Computed values

HfTi2Pt4Sb4 (I-42m), (101) surface, ending in Pt over Sb, from the bulk band edges by HSE06 -> conduction band minimum below the vacuum level 3.42 eV
KNaSmTaO5 (P4/nmm, tetragonal), missing Na atom, at the chemical potential limit most favorable to the defect by r²SCAN with HSE06 band edges -> formation energy with the Fermi level at midgap 0.58 eV
barium cuprate (Cmcm, orthorhombic), (010) face, top layer Ba, then 2 O by r²SCAN -> specific surface energy 0.64 J/m^2
V2C (P-3m1), dilute Zn solute by r²SCAN (remark: it replaces V) -> enthalpy of solution at saturation 2.27 eV, ΔV 1.7 Å³ per solute atom
Ca3ScAl8 (R3m), (10-11) surface, ending in Ca over 3 Al, Ca, Al and Sc and, on the other side, ending in Al over Ca, 3 Al and Sc by r²SCAN -> average surface energy of the two slab faces 1.04 J/m^2, tensile surface stress averaged over both faces and all in-plane directions 1.1 N/m
yttrium indium oxide (P63cm, hexagonal), In interstitial by r²SCAN with HSE06 band edges (remark: further charges may be stable) -> (3+/+) thermodynamic transition level above the valence band edge 2.91 eV, (3+/+) thermodynamic transition level below the conduction band edge 0.66 eV
AgCuCdSiSe4 (I-4), Ag on Cd's site, in the growth that favours it most by r²SCAN with HSE06 band edges -> formation energy with the Fermi level at midgap 0.18 eV
Y3VO6 (R-3, rhombohedral) by r²SCAN+U -> distance between the nearest vanadium and oxygen atoms 2.03 Å, distance between the nearest yttrium and oxygen atoms 2.22 Å